Computed values

r2SCAN gives NbSn2 (space group Fddd) an elastic Debye temperature of 287.6 K.
PET-OMat-S (machine-learned potential) predicts that Y₂Cr₂CoAl (space group C2/m, No. 12) has an elastic Debye temperature of 329.2 K.
PET-OMAD-S (machine-learned potential) predicts that Ga₃BP₄ (space group Pmm2, No. 25) has an elastic Debye temperature of 475.1 K.
PBEsol predicts that TaVWSi₆ (space group Fmm2, No. 42) has an elastic Debye temperature of 622.3 K.